Calculated properties

Task: estimate the r2SCAN+rVV10//rev-vdW-DF2 result for the reaction chd* → cyclo[CH2CHCHCHCHCH]* + H* on Mo(110) precovered with 10.7 H per nm² (1.12 nm² cell, chd: 1,3-cyclohexadiene) (remark: the same calculation in rev-vdW-DF2 missed its lab check on clean surfaces' barriers).
Answer: forward barrier E_a,fwd, referenced to the adsorbed reactant 0.22 eV and TS energy shift, covered minus clean surface, gas-referenced 0.33 eV

Task: estimate the optB88-vdW//rev-vdW-DF2 result for the surface reaction MoO(NH2)Cl3(ads) → MoO(NH)Cl3(ads) + H(ads) on the Mo/N-terminated (001) plane of β-Mo2N (remark: the same calculation in rev-vdW-DF2 missed its lab check).
Answer: forward barrier E_a,fwd, referenced to the adsorbed reactant 1.59 eV

Task: estimate the optB88-vdW//rev-vdW-DF2 result for the reaction cyclo[CH2CH2CH2CH2CHCH]* → cyclo[CH2CH2CH2CHCHCH]* + H* on Ru(10-15) (remark: the same calculation in rev-vdW-DF2 missed its lab check).
Answer: forward barrier E_a,fwd, referenced to the adsorbed reactant 0.08 eV and transition-state energy relative to the gas-phase reactant -1.79 eV

Q: What does RPBE//rev-vdW-DF2 give for CH3CH* → CH3* + CH* on TiSi(210) (Si-term., b < c < a)?
A: The forward barrier E_a,fwd, referenced to the adsorbed reactant is 1.65 eV.

Task: estimate the r2SCAN+rVV10//rev-vdW-DF2 result for the reaction SiBrI* → SiI* + Br* on Si-terminated C54-TiSi2(111) (remark: the same calculation in rev-vdW-DF2 missed its lab check; the saddle has no imaginary mode on a rigid slab).
Answer: forward barrier E_a,fwd, referenced to the adsorbed reactant 0.53 eV

Task: estimate the RPBE//rev-vdW-DF2 result for the reaction Al(hfac)(CH3)* → Al(hfac)* + CH3* on Cu(111) (hfac: hexafluoroacetylacetonate).
Answer: forward barrier E_a,fwd, referenced to the adsorbed reactant 0.72 eV

Q: What does optB88-vdW//rev-vdW-DF2 give for CH3C(NH)NH2* dissociation to CH3C(N)NH2* + H* on the CoAl(110) surface exposing both Al and Co (remark: the same calculation in rev-vdW-DF2 missed its lab check)?
A: The forward barrier E_a,fwd, referenced to the adsorbed reactant is 0.49 eV and the transition-state energy relative to the gas-phase reactant is -1.22 eV.

Q: What does optB88-vdW//rev-vdW-DF2 give for hydrogen transfer from adsorbed CH3NH to the Si-terminated (10-11) surface of hexagonal MoSi2 to form adsorbed CH3N (remark: the same calculation in rev-vdW-DF2 missed its lab check)?
A: The forward barrier E_a,fwd, referenced to the adsorbed reactant is 1.24 eV.